First-principles data

one-shot HSE06 on r2SCAN+rVV10 orbitals and geometries predicts that a free-standing (011) slab of monoclinic (P21/c) Hf$_{0.5}$Zr$_{0.5}$O$_{2}$ with 8 cation layers (hafnium and zirconium occupying alternate planes, 3 HF added to each face of the 38 Å² cell) (remark: not checked against measurements) has a surface energy per unit area (mean of both faces, relative to the crystal and free HF at 0 K) of -0.86 J m-2, an E$_{rel}$ w.r.t. monoclinic P21/c bulk and HF(g) at 0 K of -253.7 meV per cation and a [E(slab + n HF) − E(bare slab) − n E(HF)]/n of -1.886 eV.

LDA on r2SCAN+rVV10 geometries predicts that a free-standing (001) film of 6 cation layers cut from antipolar orthorhombic (Pbca) ZrO2 (indexed on a 10.1 × 5.3 × 5.1 Å cell, at +3% biaxial strain, bare) (remark: not checked against measurements; it may have no barrier to the lower form; only metastable) has a surface energy per unit area (mean of both faces, relative to the equally strained crystal) of 1.69 J m-2, an E − E$_{bulk}$(monoclinic P21/c, unstrained) of 654.7 meV per cation and a magnitude of the vacuum potential step across the slab of 0.01 eV.

PBEsol on r2SCAN+rVV10 geometries gives a free-standing (210) film of 8 cation layers cut from antipolar orthorhombic (Pbca) HfO2 (indexed on a 10.0 × 5.2 × 5.0 Å cell, with 3 H2O taken up on each face per 73 Å² cell) (remark: the same calculation in r2SCAN+rVV10 missed its lab check) a surface energy per unit area (mean of both faces, relative to the crystal and free H2O at 0 K) of 0.47 J m-2 and a [E(slab + n H$_{2}$O) − E(bare slab) − n E(H$_{2}$O)]/n of -1.798 eV.

LDA on rescaled PBEsol geometries gives the (11 -1 1) facet of cubic Pt [Fm-3m] (unreconstructed (100) vicinal) (remark: not checked against measurements) a surface energy per unit area of 2.41 J m-2.